* Al-site Mo at the [1-10] symmetric tilt Σ3 (112) grain boundary in CsCl-type IrAl, substituting on the most open Al site, one solute atom per 0.88 nm²: r²SCAN (remark: not checked against measurements) segregation energy relative to a substitutional site in bulk IrAl (negative = favorable segregation) -0.88 eV